Simulation summary

[r²SCAN+rVV10] P21/c monoclinic phase of HfO2 with Sb dopants at 18.8% of cation sites and charge-neutralizing O vacancies at 4.69% of sites, no applied stress, one SQS realization with cell contents Hf26Sb6O61: average Bader charge per Sb atom = 1.98 e, average Bader charge per Hf atom = 2.72 e, average Bader charge per O atom = -1.36 e